- cubic Si [Fd-3m, #227], struck Si lattice atom, bonded to 4 Si, 144-atom cell at 0 K, kicked about 3° off [221], 19° from pointing at a bonded neighbour, on a line that passes 0.8 Å from the Si atom 2.2 Å ahead, one trajectory after a recoil of 15.7 eV: r2SCAN molecular dynamics (remark: from the last frame, without relaxing) final N_vac(Si) 1, residual misplaced atom count (interstitial, shifted or anti-site) 2, like-atom replacement count 0.00, final distance of the primary recoil atom from its original lattice site 0.3 Å